First-principles data

PET-MAD (a learned potential) run on Si hopping along Si¹⁺-Si³⁺-O at a Si(001)/SiO2 interface, model A (entry 6: Si-Si 2.38 Å, Si-O-Si 134°) finished: formation energy referenced to the atom in crystalline Si = 2.97 eV, Em = 1.24 eV